Q: What does PBE-D4 give for LaLa[Rh(CN)6]2?
A: The BE of H₂ is 9.52 kJ/mol and the largest cavity diameter (LCD) is 4.81 Å.